Calculated properties

When orthorhombic CFN [Imm2] is calculated with HSE06+D3, the calculated minimum direct band gap is 7.849 eV and the reciprocal of the direction-averaged inverse hole effective mass is 4.501 m₀.
When trigonal Cd2Hg3ZnS6 [P3m1] is calculated with DFT-PBEsol, the formation energy from the elements is -0.41 eV per atom.
When cubic Ra2LaOsO6 [Fm-3m] ((001)-plane biaxial strain: +2%) is calculated with DFT-PBEsol, the volume per atom is 16.5 Å³ per atom.
We ran DFT-PBEsol on orthorhombic CrAu5 [Cmmm] ([010] axis strained uniaxially by -2.4%) and found that its unit-cell parameter a is 4.123 Å, its unit cell dimension b is 11.97 Å, its c is 4.095 Å, its ρ is 17.04 g/cc, its nearest-neighbor distance averaged over all atoms is 2.833 Å and its d_min(Au–first shell) is 2.830 Å.